Computed values

Q: What does DFT (r2SCAN) give for a self-trapped hole (STH) in In2ZnAg2S5 (Cm) (remark: no self-trapped carrier was found)?
A: The polaron self-trapping energy is 0.00 eV.

Q: What does hybrid DFT (HSE06) give for Si_Zr–O_i in monoclinic zirconia (remark: the host may rearrange around Si_Zr–O_i(+2))?
A: The E_b (isolated defects minus complex) for (Si_Zr–O_i)^{2+} formed from Si_Zr^{0} + O_i^{2+} is 1.02 eV.

Task: estimate the hybrid DFT (HSE06) result for the As_Ge defect in barium tetragermanate (P321) (Wyckoff position 6g (0.15, 0.66, 0.59)) (remark: The perfect crystal gains by a distortion that a defect or a carrier set off in another calculation, so it is probably unstable at 0 K, and these numbers are for the undistorted form).
Answer: trap level E_t − E_v (+/−) 3.84 eV and trap depth E_c − E_t (+/−) 1.42 eV

Q: What does DFT (r2SCAN) give for Ho3TbS6 (P2_1/m) (remark: 4f levels left out)?
A: The E_above_hull is 3 meV atom⁻¹ and the mass per unit volume is 6.14 g/cc.

Task: estimate the r2SCAN with HSE06 band edges result for the H_i defect in In3Ru (P4_2/mnm) (under the most favorable growth conditions for the defect).
Answer: defect formation energy E^f for a mid-gap Fermi level 0.86 eV

Task: estimate the hybrid DFT (HSE06) result for the AuCuF5 (011) surface (P-1) (outermost layer F, subsurface F and CuAuF, from the bulk band edges).
Answer: E_vac − E_VBM 9.46 eV

Q: What does DFT (r2SCAN) give for the zircon-type lanthanum vanadate (110) surface (outermost layer 2 O, subsurface LaV, from the bulk band edges)?
A: The electron affinity χ is 4.22 eV.

Task: estimate the DFT (r2SCAN) result for the MnLaSi2 (010) surface (Cmcm) (outermost layer Si, subsurface 2 Mn and, on the other side, outermost layer La, subsurface Si).
Answer: surface energy γ̄ (mean of top and bottom surfaces) 1.47 J/m2 and mean surface stress (f_xx + f_yy)/2 (tension positive) 0.1 N/m

Task: estimate the DFT (r2SCAN) result for the PtMgSi (001) surface (Pnma) (outermost layer Mg, subsurface Si).
Answer: displacement of surface magnesium atoms away from the middle of the slab -0.19 angstrom

Task: estimate the DFT (r2SCAN) result for a disordered solid solution of Zr0.25Hf0.75O2 (Pbca).
Answer: E_f -3.77 eV/atom

Q: What does DFT (r2SCAN) give for the (010) surface of SrCrO4 (P21/c) (ending in half a plane of O over O, SrCrO, O, O, SrCrO, O, 2 O and O)?
A: The surface energy γ is 0.38 J/m2.

Task: estimate the DFT (r2SCAN) result for a dilute Co solute in Ti4Ge3Si (P21/m) (remark: it replaces Ge).
Answer: solution enthalpy at the solid solubility limit 1.62 eV, ΔV -2.5 Å³ per solute atom and solute magnetic moment 0.9 μ_B